Computed values

first transition state of Ga-As bond breaking in the aqueous etching of GaAs by H2SO4 (modeled with the Ga(OH)2(H2O)-AsH2 cluster), 3 further explicit waters, etchant at 1 mol/L, its parts already together, a path on which the metal first binds the new group; at this point: H transfer
functional: B3LYP-D4/C-PCM
Ga(central)–As(leaving) bond length: 2.431 Å
unsigned wavenumber of the imaginary mode: 1005 1/cm

second transition state in the aqueous cleavage of the Ga-As bond of Ga(OH)2(H2O)-AsH2 (a cluster model of GaAs) by acid hydrolysis with H3O⁺, 2 further explicit waters, etchant at 1 mol/L, hydrolysis; at this point: Ga-As breaks
functional: B3LYP-D4/C-PCM
Ga(central)–As(leaving) bond length: 3.581 Å
unsigned wavenumber of the imaginary mode: 46 1/cm

aqueous-phase Ga(OH)2(H2O)-AsH2, before any attack on the bond shown by the dash
functional: B3LYP-D4/C-PCM
Ga(central)–As(leaving) bond length: 2.428 Å

reaction intermediate for Ga–As bond cleavage by OH⁻ in the GaAs cluster model Ga(OH)2(H2O)-AsH2 in aqueous solution, 4 further explicit waters, etchant at 1 mol/L, hydrolysis; at this point: with the bond broken and no new group other than water on the metal
functional: B3LYP-D4/C-PCM
Ga(central)–As(leaving) bond length: 4.134 Å